According to LDA on r2SCAN+rVV10 geometries, a vacuum-separated HfO2 (110) slab containing 5 cation planes and constructed from the cubic structure (space group Fm-3m) (bare, held to its symmetry) (remark: not checked against measurements) has an energy of the uncleaved crystal above the bulk monoclinic phase (space group P21/c) of 166.0 meV per cation.
According to r2SCAN on HSE06 geometries, a C_i center in Si-I (charge +1, spin 1/2, about C2v symmetry, nucleus: Si with 1 C at 1.77 Å and 2 Si at 2.29 Å, 1.77 Å from the atom with the most spin) has a Voronoi spin population of the atom of 0.006 electrons.
According to PBEsol on r2SCAN+rVV10 geometries, (Y, Al) co-substituted perovskite SrTiO3 (6 Y on Sr sites and 6 Al on Ti sites per 8 formula units) (one quasi-random cell, stress-free, space group Pm, pseudocubic axes a ≤ b ≤ c) (remark: not checked against measurements) has a mean Born dynamical charge of strontium in the a direction of 2.46 e, an average Sr Born charge Z* parallel to b of 2.62 e, an average Born effective charge of Sr along the c axis of 2.80 e, a mean Born dynamical charge of yttrium in the a direction of 3.84 e, an average Y Born charge Z* parallel to b of 4.04 e and an average Born effective charge of Y along the c axis of 3.81 e.
According to scalar-relativistic ωB97M-V, an isolated neutral Nb–Tc atom pair (lowest electronic state found, head-on collision, by centre-of-mass energy) (remark: not checked against measurements) has a r_min(E = 1 eV) of 1.592 Å, a r_min(E = 3 eV) of 1.549 Å, a r_min(E = 10 eV) of 1.453 Å, a r_min(E = 30 eV) of 1.310 Å, a r_min(E = 100 eV) of 1.104 Å and a r_min(E = 300 eV) of 0.901 Å.
At the BEEF-vdW on rescaled rev-vdW-DF2 geometries level, Mo in place of one Rh atom 3.3 Å below the Si-terminated MnP-type RhSi(011) surface (axes b < a < c) (remark: the same calculation in rev-vdW-DF2 missed its lab check on pure metals) shows a ΔE_sub (Mo from Mo(s), Rh to Rh(s)) of 1.85 eV.
At the r2SCAN+rVV10 level, a gain peak (mostly the antisymmetric C-H stretch of CH3 bonded to N; the highest in wavenumber of 3 such) in the infrared difference spectrum (after less before, reacting groups only, field normal to the surface, 20 cm-1 line width) of the step O-H* + Hf(NMe2)4 → O-Hf(NMe2)3* + HNMe2 on (OH + H)/Ge(100)-(2×1) with one pair on every dimer and all pairs oriented alike along the row (1.3 nm² cell) (remark: the product may have lower forms) shows a harmonic vibrational wavenumber ν̃ of 3079 cm-1.
At the LAK on r2SCAN geometries level, an H atom (of a hydroxyl; nearest O at 0.971 and 2.08 Å; its O has Ga at 1.92 Å (which has 5 O), In at 2.18 Å (5 O)) at interstitial H (charge -1; as a hydroxyl; nearest metals Ga at 2.4 Å, In at 2.7 Å, Ga at 2.7 Å, In at 2.9 Å and Ga at 3.2 Å) in amorphous InGaZnO4 (cooled at 3 K/ps) (remark: such values missed their lab check, which had only other elements; a learned potential made the glass; it may ionize in a larger cell; metals trap two of the electrons, and in HSE06 such forms are almost never as stable as charge +1) shows a ²H C_Q of 0.276 MHz and a quadrupolar asymmetry parameter ηQ of 0.09.
According to RPBE, B2 AlPd (space group Pm-3m) (remark: not checked against measurements) has an e-ph coupling constant of 0.447, a transport EPC constant λtr of 0.532 and an ω_log of 12.9 meV.
According to HSE06, interstitial H near the interface of amorphous Al2O3 on amorphous InGa3Zn2O8 (2.6 Å into the amorphous Al2O3 from interface 1, bonded to 1 O at charge +1, bonded to 1 Al at charge -1) (remark: one site in one model; one charge is only metastable; this method missed its lab check; includes rebonding) has a charge transition level above the a-InGa3Zn2O8 VBM for 0 → +1, at the fixed geometry of the initial charge state of 0.45 eV, a relaxation energy after the vertical transition from charge 0 to +1 of 5.38 eV and a mass-weighted structural difference between the equilibrium geometries in charge states +1 and 0 of 11.2 amu^½ Å.
According to rev-vdW-DF2, an ordered monolayer of the thiol C12H26S (R-SH → RS* + H*, R = dodecyl, H* on a surface anion) on clean Cu2O(111) surface (3.23 molecules per nm², 1 per cell) (remark: this kind of calculation missed its lab check; a non-stoichiometric surface may be more stable; includes a rearrangement of the surface) has a monolayer thickness (top atom of the uncoated surface to top atom of the molecules, excluding H) of 11.0 Å.
At the unimolecular rate theory on ωB97M(2)//PBE0-D3(BJ) level, gaseous MoOBr3 (10 Pa in 100 Pa of N2) (remark: the same calculation in ωB97M-V missed its lab check on main-group rates) shows a log10 of an upper bound on the summed rates of all one-step unimolecular decomposition channels in s⁻¹ at 100 °C of -21.8, a log10 of an upper bound on the summed rates of all one-step unimolecular decomposition channels in s⁻¹ at 200 °C of -14.1, a log10 of an upper bound on the summed rates of all one-step unimolecular decomposition channels in s⁻¹ at 300 °C of -9.4, a log10 of an upper bound on the summed rates of all one-step unimolecular decomposition channels in s⁻¹ at 400 °C of -6.1 and a T(k_tot,upper = 0.01 s⁻¹) for one-step unimolecular decomposition of 600 °C.
At the r2SCAN+rVV10//rev-vdW-DF2 level, CH3C-covered Si/Ti-terminated C54-TiSi2(131) (a < b < c setting) (1.11 nm² cell) (remark: not checked against measurements; a forced packing, past saturation) shows an average formation energy per adsorbate with respect to CH4 and H2 gases, 10.9 adsorbates/nm² of 2.45 eV.
According to ωB97M(2)//PBE0-D3(BJ), the gas-phase reaction InMe2Br → InMe2 + Br (remark: not checked against measurements) has a bond dissociation enthalpy, ΔH_298 of 372.4 kJ/mol.
At the r2SCAN with HSE06 band edges level, a Li_Si center in alpha-quartz SiO2 (in the growth that favours it most, with chemical potentials relative to the elements of -3.14 eV for Li and -6.86 eV for Si) (remark: not checked against measurements) shows an E_f(q = 0, EF = E_VBM) of 7.13 eV.
According to r2SCAN, a Zn atom (neighbours O at 1.95, 2.00, 2.05 and 2.07 Å; nearest metal Zn at 2.74 Å; 3.98 Å from the defect) at an O vacancy (charge +1; the missing O was bonded to 4 Zn; nearest metals Zn at 1.8 Å, Zn at 2.1 Å, Zn at 2.3 Å, Zn at 2.5 Å and Zn at 3.4 Å) in amorphous ternary oxide containing gallium and zinc in a mole ratio of 1 to 5 (remark: not checked against measurements; a learned potential made the glass; the isotropic part lacks core polarization; this form is never the stable one in HSE06) has an a_iso(⁶⁷Zn) of 12.7 MHz, a smallest-magnitude principal component of the zinc-67 hyperfine interaction of 12.1 MHz, a ⁶⁷Zn hyperfine tensor eigenvalue of second-largest magnitude of 12.4 MHz and a ⁶⁷Zn hyperfine tensor eigenvalue of greatest magnitude of 13.6 MHz.
According to rev-vdW-DF2//r2SCAN+rVV10, the ligand transfer F* + SiCl3(CH3) → Cl* + SiFCl2(CH3), which hands Cl to a top Al atom (originally bonded to 3 O and 3 F) on fluorinated α-Al2O3 (0001) surface with an F coverage of 15.3 nm⁻² (1.37 nm² cell) (remark: not checked against measurements) has an energy of adsorption before the reaction step (negative if bound) of -0.29 eV and a ΔEr between separated reactants and separated products, surface in its lowest-lying structure found of 0.64 eV.
According to r2SCAN+rVV10//rev-vdW-DF2, IrH(PF3)4* + H* → Ir(PF3)4* + H2* on the Si-terminated IrSi(011) surface (b < a < c) (remark: the same calculation in rev-vdW-DF2 missed its lab check) has an energy barrier measured from the isolated adsorbed reactants of 1.02 eV.
At the r2SCAN+rVV10 level, Al_4 on single-layer WS2 (lowest heaped or upright form) shows a minimum Al–Al distance within the cluster of 2.48 Å, a shortest distance to a surface S atom of 2.41 Å, a cluster net charge from Bader analysis of 1.18 e, a Σm_Hirshfeld over the cluster atoms (spin only) of 0.0 μB and a cluster–substrate binding energy excluding the relaxation of the detached cluster (positive = bound) of 1.39 eV.
At the a collision-limit estimate on ωB97M-V//PBE0-D3(BJ) level, the gas-phase reaction TiI(NMe2)3 → Ti(NMe2)3 + I (remark: not checked against measurements; unsure, as CCSD(T) disagrees) shows a log10 of the upper-bound first-order rate constant (s⁻¹) in the high-pressure limit at 200 °C of -17.6, a log10 of the upper-bound first-order rate constant (s⁻¹) in the high-pressure limit at 300 °C of -11.6 and a log10 of the upper-bound first-order rate constant (s⁻¹) in the high-pressure limit at 400 °C of -7.3.
At the r2SCAN level, polar o-HfO2 co-doped on the cation sublattice with Sc (6.25%) and Nb (6.25%) (stress-free, one quasi-random Hf28Sc2Nb2O64 cell) (remark: not checked against measurements) shows a one third of the trace of the optical dielectric tensor of 4.83.
At the LAK on r2SCAN geometries level, an O atom (bonded to 4 In; 2.82 Å from the defect) at an O vacancy holding one H (charge +1; as H on metal; the missing O was bonded to 2 In and 1 Ga; nearest metals Ga at 2.0 Å, In at 2.4 Å, In at 2.7 Å, In at 3.1 Å and In at 3.3 Å) in amorphous multicomponent oxide with In, Ga and Zn cations in a mole ratio of 10:1:1 (remark: such values missed their lab check; a learned potential made the glass) shows a ¹⁷O quadrupole coupling constant (C_Q) of -2.58 MHz.
According to optB88-vdW//r2SCAN+rVV10, the reaction Ru(chd)(CO)3 → C9H7O3Ru* + H* (by C-H scission; Ru(chd)(CO)3 = tricarbonyl(1,3-cyclohexadiene)ruthenium) at a full inhibitor layer of ethanol (bound by EtOH → C2H5O* + ½ H2; 5.7 per nm²), less one molecule per cell, on clean ruthenium (0001) surface (1.57 nm² cell) (remark: not checked against measurements; an unconfirmed saddle; the inhibitors move aside, over an unknown barrier) has an energy of the transition state with respect to the separated reactants of 0.34 eV, an energy barrier with respect to the adsorbed state of 1.22 eV and a ΔETS = ETS(with inhibitor) − ETS(without inhibitor), best site on each surface of 2.48 eV.
At the optB88-vdW//r2SCAN+rVV10 level, bis(tert-butylimido)bis(dimethylamido)molybdenum adsorbed on a full inhibitor layer of aniline (bound by aniline → C6H6N* + ½ H2; 2.0 per nm²) on clean tungsten (110) surface (1.48 nm² cell) (remark: not checked against measurements) shows a non-dissociative adsorption energy (negative if bound) of -1.28 eV.
According to r2SCAN, HfO2 (polar orthorhombic, No. 29) doped with Nb on 12.5% of cation sites and N on 6.25% of anion sites (stress-free, one quasi-random Hf28Nb4O60N4 cell, uniform polarization reversal through the tetragonal structure) (remark: not checked against measurements; the tetragonal structure is distorted) has a transition-state energy for polarization switching, relative to the initial polar state of 72.3 meV per formula unit, a reaction energy of polarization switching, E_final − E_initial, without dopant rearrangement of 2.5 meV per formula unit and a Psp (half the switching charge along c) of 52.5 μC/cm².
At the ωB97X-D3(BJ) level, the exchange reaction WCl6(g) + Al(C2H5)3(g) → W(C2H5)Cl5(g) + Al(C2H5)2Cl(g) shows a W–Cl interatomic distance for the bond that reacts in the first reactant of 2.27 Å, a BO_Mayer(W–Cl) of the reacting bond in reactant 1 of 1.17, a W Hirshfeld charge (first reactant) of 0.57 e, a d(Al–C) of the reacting bond in the second reactant of 1.96 Å, a MBO of the reacting Al–C bond in reactant 2 of 1.03 and an Al Hirshfeld charge (reactant 2) of 0.57 e.
According to RPBE, a Si dangling bond (backed by two N and one O) near the interface of Si4O5N2 on Si(001) (1.9 Å into the amorphous Si4O5N2 from interface 1, total charge 0, reaction: Si-H + HF → Si-F + H2) (remark: one path at one site in one model; not checked against measurements) has a forward activation energy of 1.70 eV, a reverse barrier of 2.57 eV and an energy of reaction (final minus initial state) of -0.87 eV.
According to rev-vdW-DF2//r2SCAN+rVV10, the reaction F(g) → F(surface) on initially bare InP(110), after adsorbing 4.1 F per nm² (1.47 nm² cell) (remark: r2SCAN+rVV10 missed its lab check on metals; a rebuilt layer, which a real surface needn't reach) has a mean reaction energy between zero coverage and this coverage of -4.45 eV.
According to PBEsol, rutile-type TiO2 with 1 Sn substituted for Ti per 8 formula units ((110) film at 0% biaxial strain, space group C2/m, the ideal rutile cell's axes a ≤ b) (remark: not checked against measurements) has an a-axis length of 4.623 Å, a b lattice parameter of 4.623 Å, a unit cell parameter c of 2.974 Å, a V per formula unit of 31.77 Å³ and a maximum lattice angle deviation from 90° of 0.3 degrees.
At the DD-PBE0 level, H_i defect in amorphous In-Ga-Zn oxide, cation ratio In:Ga:Zn = 5:1:3 (remark: a learned potential made the glass; not checked against measurements; in r2SCAN it would probably ionise first at some sites; a larger cell would probably lower r2SCAN's barrier at some sites) shows a standard deviation over sites of the lowest single-hop migration barrier for H moving between metal atoms, charge state -1 of 0.35 eV.
At the HSE06-D3(BJ)//r2SCAN+rVV10 level, the reaction H* + H* → H2(g) (recombinative desorption) at neighbouring atoms of two dimers in one row (Ge-H and Ge-H) on otherwise clean Ge(001)-2×1, with one As atom as the first atom's partner in its dimer (2.56 nm² cell) (remark: r2SCAN+rVV10 missed its lab check on barriers) shows an activation energy barrier (Ea) of 1.70 eV and a reverse barrier from the adsorbed products of 0.49 eV.
According to PBEsol + Boltzmann transport with a constant relaxation time, InPt4La (space group F-43m) (r2SCAN structure) (remark: the same calculation in r2SCAN missed its lab check on Hall coefficients for a constant mean free path; the mean Hall coefficient's sign depends on the scattering that is assumed) has an ordinary Hall coefficient R0 in the weak-field limit at 295 K (negative for electron-like carriers) of 2.66 ×10⁻¹⁰ m³/C.
According to B2GP-PLYP-D3(BJ)//ωB97X-D3(BJ), the gas-phase dissociative ionization e⁻ + Sn(NMe2)2 → Sn(NMe2)⁺ + NMe2 + 2 e⁻ (remark: not checked against measurements) has a 0 K thermochemical limit for the reaction of 8.82 eV.